Computed values

Calculations on the reaction AlMe3 → AlMe2* + Me* (AlMe3 = trimethylaluminium) at a full inhibitor layer of aniline (bound by aniline → C6H6N* + ½ H2; 2.7 per nm²), less one molecule per cell, on clean W(110) (simulation cell cross-section 1.48 nm²) with rev-vdW-DF2//r2SCAN+rVV10 (remark: not checked against measurements) yield a ΔE‡ relative to the separated reactants of -1.66 eV, an activation barrier relative to the adsorbed state of 0.09 eV and an energy of the adsorbed products relative to the separated reactants of -1.97 eV.
Calculations on the reaction Ru(tmm)(CO)3 → Ru(tmm)(CO)2* + CO* (Ru(tmm)(CO)3 = tricarbonyl(trimethylenemethane)ruthenium) at a full inhibitor layer of octylphosphonic acid (bound by OctPO3H2 → PC8H18O3* + ½ H2; 5.4 per nm²), less one molecule per cell, on bare Cu(111) (1.48 nm² cell) with optB88-vdW//r2SCAN+rVV10 (remark: not checked against measurements; a structure isn't fully relaxed; a surface atom is drawn up, over an unknown barrier; from a constrained structure, not a true saddle; the inhibitors move aside, over an unknown barrier; the reference layer relaxed to a lower form) yield a ΔE‡ relative to the separated reactants of 3.23 eV, an activation barrier relative to the adsorbed state of 3.75 eV and a shift of the transition-state energy by the inhibitor, inhibited less uninhibited surface, each at its best site of 3.27 eV.
Calculations on the reaction [C8H17O3P]H* + MoCl5 → [C8H17O3P]MoCl4* + HCl at a full inhibitor layer of octylphosphonic acid (bound by OctPO3H2 → OctPO3H2*; 4.5 per nm²), less one molecule per cell, on a-Al$_{2}$O$_{3}$ with an OH site density of 7.2 sites/nm² (simulation cell cross-section 1.11 nm²) with optB88-vdW//r2SCAN+rVV10 (remark: not checked against measurements; from a constrained structure, not a true saddle; one patch of a glass that a learned potential made; the products lie above the transition state; the reference layer relaxed to a lower form; the slab has a lower form) yield a ΔE‡ relative to the separated reactants of -0.86 eV.
Calculations on the reaction O-H* + Ru(tmm)(CO)3 → O-Ru(CO)3(tmm·H)* (Ru(tmm)(CO)3 = tricarbonyl(trimethylenemethane)ruthenium) at a full inhibitor layer of 1,3-diisopropylimidazol-2-ylidene (bound by IiPr + H* → C9H17N2*; 0.7 per nm²) on methyl-terminated amorphous SiO$_{2}$ with residual OH (2.8 Si-CH$_{3}$ and 1.4 OH per nm²), a model of SiOCH (simulation cell cross-section 1.45 nm²) with rev-vdW-DF2//r2SCAN+rVV10 (remark: not checked against measurements; one patch of a glass that a learned potential made; the slab may have a lower form) yield a ΔE‡ relative to the separated reactants of 2.09 eV, an activation barrier relative to the adsorbed state of 2.60 eV, a shift of the transition-state energy by the inhibitor, inhibited less uninhibited surface, each at its best site of 1.62 eV and an energy of the adsorbed products relative to the separated reactants of 1.17 eV.
With optB88-vdW//r2SCAN+rVV10, we obtain for the reaction [C4H9S]* + Y(MeCp)3 → MeCp* + [C4H9S]Y(MeCp)2 (Y(MeCp)3 = tris(methylcyclopentadienyl)yttrium) at a full inhibitor layer of butanethiol (bound by BuSH + OH* → C4H9S* + H2O; 3.3 per nm²), less one molecule per cell, on a-HfO$_{2}$ with an OH site density of 6.7 sites/nm² (simulation cell cross-section 1.19 nm²) (remark: not checked against measurements; from a constrained structure, not a true saddle; one patch of a glass that a learned potential made; the constraint may raise the top; the products lie above the transition state) a ΔE‡ relative to the separated reactants of 0.63 eV.
Calculations on the reaction HfCl4 → HfCl4* (between the inhibitors) at a full inhibitor layer of (dimethylamino)dimethyl(octyl)silane (bound by SiMe2(nOct)(NMe2) → SiC12H28N* + ½ H2; 1.9 per nm²) on clean Ru(0001) (simulation cell cross-section 1.57 nm²) with rev-vdW-DF2//r2SCAN+rVV10 (remark: not checked against measurements; the inhibitors move aside, over an unknown barrier; the top may be a constrained point on the way into the layer) yield a ΔE‡ relative to the separated reactants of -0.50 eV and an activation barrier relative to the adsorbed state of 0.00 eV.
With r2SCAN+rVV10, we obtain for the reaction [C4H7O]* + MoF6 → F* + [C4H7O]MoF5* at a full inhibitor layer of butanal (bound by butanal → C4H7O* + ½ H2; 5.9 per nm²) on clean Mo(110) (simulation cell cross-section 1.54 nm²) (remark: not checked against measurements; other bonds change too; the top may be a constrained point on the way into the layer) a ΔE‡ relative to the separated reactants of -0.35 eV.
With rev-vdW-DF2//r2SCAN+rVV10, we obtain for the reaction O-H* + Ru(tmm)(CO)3 → O-Ru(CO)3(tmm·H)* (Ru(tmm)(CO)3 = tricarbonyl(trimethylenemethane)ruthenium) at a full inhibitor layer of 3-hexyne (bound by hexyne + H* → C6H11*; 3.1 per nm²), less one molecule per cell, on TiN(111) covered by a complete O layer continuing the N sublattice, with H on one third of the O atoms (simulation cell cross-section 1.62 nm²) (remark: not checked against measurements; from a constrained structure, not a true saddle) a ΔE‡ relative to the separated reactants of 2.91 eV, an activation barrier relative to the adsorbed state of 3.31 eV and a shift of the transition-state energy by the inhibitor, inhibited less uninhibited surface, each at its best site of 1.98 eV.
With optB88-vdW//r2SCAN+rVV10, we obtain for the reaction Ru(tmm)(CO)3 → C7H5O3Ru* + H* (by C-H scission; Ru(tmm)(CO)3 = tricarbonyl(trimethylenemethane)ruthenium) at a full inhibitor layer of aniline (bound by aniline → aniline*; 1.3 per nm²), less one molecule per cell, on clean Ir(111) (simulation cell cross-section 1.59 nm²) (remark: not checked against measurements) a ΔE‡ relative to the separated reactants of -2.59 eV, an activation barrier relative to the adsorbed state of 0.10 eV, a shift of the transition-state energy by the inhibitor, inhibited less uninhibited surface, each at its best site of -0.50 eV and an energy of the adsorbed products relative to the separated reactants of -3.09 eV.
Calculations on the reaction Ru(tmm)(CO)3 → Ru(tmm)(CO)2* + CO (Ru(tmm)(CO)3 = tricarbonyl(trimethylenemethane)ruthenium) at a full inhibitor layer of acetylacetone (enol) (bound by Hacac + OH* → C5H7O2* + H2O; 2.5 per nm²) on amorphous RuO$_{2}$ film on Ru(0001) bearing 3.8 OH/nm² (model of the native oxide on Ru) (simulation cell cross-section 1.57 nm²) with optB88-vdW//r2SCAN+rVV10 (remark: not checked against measurements; from a constrained structure, not a true saddle; its electronic state is in doubt; one patch of a glass that a learned potential made; the constraint may raise the top; the true top may be higher) yield a ΔE‡ relative to the separated reactants of 0.51 eV, an activation barrier relative to the adsorbed state of 1.68 eV and a shift of the transition-state energy by the inhibitor, inhibited less uninhibited surface, each at its best site of 0.22 eV.
With optB88-vdW//r2SCAN+rVV10, we obtain for the reaction [C8H18O3P]* + Ru(tmm)(CO)3 → [C8H18O3P]Ru(tmm)(CO)2* + CO (Ru(tmm)(CO)3 = tricarbonyl(trimethylenemethane)ruthenium) at a full inhibitor layer of octylphosphonic acid (bound by OctPO3H2 + NH2* → PC8H18O3* + NH3; 4.3 per nm²), less one molecule per cell, on NH$_{2}$/NH-terminated amorphous Si$_{3}$N$_{4}$ (4.3 NH$_{2}$/nm², 4.3 NH/nm²) (simulation cell cross-section 1.16 nm²) (remark: not checked against measurements; a lower path may exist; a structure isn't fully relaxed; energies may be too low, as the slab itself rearranged; from a constrained structure, not a true saddle; its edge-sharing tetrahedra may be unusually reactive; one patch of a glass that a learned potential made; the reference layer relaxed to a lower form; the slab has a lower form) a ΔE‡ relative to the separated reactants of 4.31 eV and an activation barrier relative to the adsorbed state of 5.25 eV.
Calculations on the reaction HfCl4 → HfCl3* + Cl* at a full inhibitor layer of (dimethylamino)trimethylsilane (bound by SiMe3(NMe2) → SiC5H14N* + ½ H2; 2.0 per nm²) on bare Rh(111) (0.99 nm² cell) with optB88-vdW//r2SCAN+rVV10 (remark: not checked against measurements; from a constrained structure, not a true saddle; its electronic state is in doubt; r2SCAN+rVV10's magnetism here may be an artefact; the inhibitors move aside, over an unknown barrier; the top may be a constrained point on the way into the layer) yield a ΔE‡ relative to the separated reactants of -0.06 eV and a shift of the transition-state energy by the inhibitor, inhibited less uninhibited surface, each at its best site of 1.84 eV.
With optB88-vdW//r2SCAN+rVV10, we obtain for the reaction O-[C6H11]* + MoO2Cl2 → O-MoOCl2(O[C6H11])* at a full inhibitor layer of 3-hexyne (bound by hexyne + H* → C6H11*; 2.8 per nm²) on wurtzite CoO(0001) with 5.7 bridging OH per nm² (a model of cobalt's native oxide) (1.40 nm² cell) (remark: not checked against measurements; an unconfirmed saddle; its electronic state is in doubt; this method nearly closes the oxide's gap) a ΔE‡ relative to the separated reactants of 0.46 eV and an activation barrier relative to the adsorbed state of 1.11 eV.
Calculations on the reaction HfCl4 → HfCl3* + Cl* at a full inhibitor layer of 3-hexyne (bound by hexyne → C6H9* + ½ H2; 3.2 per nm²) on uncovered cubic TaN(100) in a distorted form (simulation cell cross-section 1.54 nm²) with r2SCAN+rVV10 (remark: not checked against measurements; from a constrained structure, not a true saddle; the ideal slab's distortion is peculiar to this cell; the inhibitors move aside, over an unknown barrier) yield a ΔE‡ relative to the separated reactants of 0.84 eV and an activation barrier relative to the adsorbed state of 1.34 eV.
With HSE06-D3(BJ)//r2SCAN+rVV10, we obtain for the reaction [C4H10O3P]* + Ru(tmm)(CO)3 → [C4H10O3P]Ru(tmm)(CO)2* + CO (Ru(tmm)(CO)3 = tricarbonyl(trimethylenemethane)ruthenium) at a full inhibitor layer of butylphosphonic acid (bound by BuPO3H2 + OH* → PC4H10O3* + H2O; 3.4 per nm²) on amorphous MoO3 with 4.1 OH per nm² (a model of molybdenum's native oxide) (1.46 nm² cell) (remark: not checked against measurements; an unconfirmed saddle; one patch of a glass that a learned potential made) a ΔE‡ relative to the separated reactants of 1.36 eV and an activation barrier relative to the adsorbed state of 1.88 eV.